Computed values

## gas-phase DEA channel InCl(OH)2 + e⁻ → InCl(OH)⁻ + OH
CCSD(T)//ωB97X-D3(BJ) results
remark: not checked against measurements
thermochemical threshold energy at 0 K: 0.59 eV

## gas-phase dissociative electron attachment e⁻ + TiEtCl3 → TiEtCl2⁻ (rearranged) + Cl
r2SCAN-D4//ωB97X-D3(BJ) results
remark: not checked against measurements
thermochemical threshold energy at 0 K: 3.21 eV

## amorphous phase of In-Ga-Zn-O with 1:1:4 cation stoichiometry, O atom (bonded to 1 Ga and 2 Zn; 3.08 Å from the defect) at an O vacancy (charge 0; the missing O was bonded to 1 In, 1 Ga and 1 Zn; nearest metals In at 1.9 Å, Zn at 2.0 Å, Ga at 2.0 Å, Zn at 3.2 Å and Zn at 3.3 Å)
HSE06 on r2SCAN geometries results
remark: such values missed their lab check; a learned potential made the glass; it may ionize in a larger cell
quadrupole coupling C_Q of ¹⁷O: 5.48 MHz

## dimerized Si(100) slab (2×1 reconstruction, one terminal H per dimer atom), band of the umbrella of CH3 bonded to Si (3 modes per cell) at the reacting site after the step Si-H* + SiMe3(NMe2) → Si-SiMe3* + HNMe2, lateral cell size 1.2 nm²
rev-vdW-DF2 results
remark: not checked against measurements; the product may have lower forms
infrared intensity (per cell, field normal to the surface): 5.7 km/mol

## aqueous cleavage of the Si-O bond of SiF3-OSi(CH3)3 (a cluster model of a silylated oxide or low-k film) by H3PO4, explicit solvation by 3 further H2O, 1 mol dm⁻³ etchant, by an associative mechanism
LC-ωPBE-D3(BJ)/SMD//B3LYP-D4 results
remark: this method missed its lab check
Gibbs energy of the fourth transition state relative to the separated reactants (Si-O breaks, 25 °C): 52.8 kJ/mol
Gibbs energy of the product complex relative to the separated reactants (25 °C): 33.2 kJ/mol

## pristine (100) surface of TiN, reaction [C2H3O2]* + Ru(tmm)(CO)3 → [C2H3O2]Ru(tmm)(CO)2* + CO (Ru(tmm)(CO)3 = tricarbonyl(trimethylenemethane)ruthenium) at a full inhibitor layer of acetic acid (bound by AcOH → C2H3O2* + ½ H2; 5.6 per nm²), less one molecule per cell,, supercell area 1.78 nm², p_gas = 10 Pa
transition-state theory on rev-vdW-DF2//r2SCAN+rVV10 results
remark: not checked against measurements; an upper limit; from a constrained structure, not a true saddle; other bonds change too; the true top may be higher; with estimated vibrations
Arrhenius activation energy of the reaction from the adsorbed state (250 °C): 2.10 eV
log10 of the rate constant of the reaction from the adsorbed state in s⁻¹ (250 °C): -7.1
log10 of the reaction probability per collision (250 °C): -17.2

## freestanding (111)-oriented monoclinic HfO2 (P21/c) thin film with a thickness of 5 cation layers, biaxially strained by -3%, no adsorbates
r2SCAN+rVV10 results
remark: not checked against measurements
mean bond length in cation layer 1 (counted from the surface, mean of both faces): 2.085 Å
mean bond length in cation layer 2 (counted from the surface, mean of both faces): 2.099 Å
mean bond length in cation layer 3 (counted from the surface, mean of both faces): 2.099 Å

## a-In-Ga-O (cation ratio In:Ga = 1:5), O atom (bonded to 3 Ga at 1.88 to 1.89 Å), defect-free quenched configuration #1
LAK on r2SCAN geometries results
remark: such values missed their lab check; a learned potential made the glass
quadrupole coupling C_Q of ¹⁷O: 5.25 MHz

## SiCl2 on clean CoSi2(111) with a Si-Co-Si trilayer termination, coverage 0.91 × 10¹⁴ cm⁻², molecular state
r2SCAN+rVV10 results
net Bader charge on the adsorbate: 0.09 e
work function change on adsorption: 0.00 eV

## substitutional Gd_Hf defect at the (100) 180° domain wall of Pca2_1 HfO2, defect of charge -1 at (0.5, 0, 0.5) in paraelectric parent coordinates, one per 51 Å² of wall, tetragonal pattern unreversed, polar layers unshifted
PBEsol on r2SCAN+rVV10 geometries results
remark: not checked against measurements; uncorrected for its images' field, which can attract the wall
size of its energy difference between the two domains: 0.000 eV

## elementary step *AlH2(acac) → *AlH2 + *acac on the Al/Sc termination of Al3Sc(111), acac: acetylacetonate
RPBE//rev-vdW-DF2 results
energy of the transition state relative to the gas-phase reactant: 0.40 eV

## N dangling bond (backed by two Si) near the interface of nitrided SiO2 on Si0.75Ge0.25(110) strained to Si, 0.3 Å into the amorphous SiO2 from interface 2, total charge +1, reaction: N-H → bare N + H in a nearby bond
HISS results
remark: one path at one site in one model; the atom ends bonded to another, not bare; the bonds that change differ from those named; a carrier stays in the bands, so the reacting atoms have another charge; not checked against measurements
reverse barrier: 2.69 eV
reaction energy (final less initial state): 0.80 eV

## aqueous conversion of [W(OH)2(H2O)4]²⁺ (octahedral, triplet) to [WO(H2O)5]²⁺ (octahedral, singlet), H₂O(l) used to balance the equation
ωB97M-V/SMD//B3LYP-D4 with no outer waters results
remark: not checked against measurements
standard Gibbs energy change at 25 °C: -9.2 kJ/mol

## platinum (Fm-3m), freestanding 1.76-nm-thick (100)-oriented thin film, 9 monolayers
r2SCAN on rescaled PBEsol geometries results
remark: not checked against measurements
excess energy over the bulk crystal (0 K): 0.222 eV/atom
excess energy per nominal surface area (0 K): 2.06 J/m²

## CsCl-type ScRu
TASK results
remark: not checked against measurements
Fermi surface area summed over both spins: 46.6 Å⁻²
mean Fermi velocity: 8.33 ×10⁵ m/s
density of states at the Fermi level: 0.665 states/(eV atom)

## amorphous In-Zn oxide (In:Zn = 1:3), O atom (neighbours Zn at 1.90 Å (which has 4 O), Zn at 1.95 Å (3 O), Zn at 2.03 Å (5 O), Zn at 2.06 Å (5 O); 3.19 Å from the defect) at an O vacancy holding one H (charge -1; as H on metal; the missing O was bonded to 1 In and 3 Zn; nearest metals Zn at 1.9 Å, Zn at 2.0 Å, Zn at 2.1 Å, In at 2.1 Å and Zn at 3.0 Å)
r2SCAN meta-GGA results
remark: such values missed their lab check; a learned potential made the glass; it may ionize in a larger cell; metals trap two of the electrons, and in HSE06 such forms are almost never as stable as charge +1
quadrupole coupling C_Q of ¹⁷O: -2.10 MHz
field-gradient asymmetry η: 0.18